formula & symmetry & method & energy relative to the I4/mmm order [meV/atom] \\
\hline
orthorhombic Ta6WMo & Pmmm & EAM (force field) & -0.523 \\